First-principles data

hexagonal GaN, pair made of Ga-site Be and an interstitial Be atom, charge +1, atom: Be with 4 N at 1.67 to 1.86 Å, 1 Be at 1.90 Å and 3 Ga at 2.31 to 2.41 Å, part of the defect / r²SCAN ΔSCF (remark: such values missed their lab check, which had only other elements; functionals differ on Be's initial-state shifts) / initial-state Be 1s binding-energy shift with respect to the Be_Ga defect with charge -1 1.93 eV / Be 1s XPS shift due to final-state effects (referenced to beryllium substituting for gallium in the -1 charge state) -0.11 eV